Formula, Space group, Theory, Result
InTaO2, #166, LDA, density of states within about 0.2 eV of the Fermi level 0.372 states/eV per atom; mean Fermi velocity 6.271 10⁵ m/s
Hf4PbGe, I422, LDA, density of states within about 0.2 eV of the Fermi level 0.404 states/eV per atom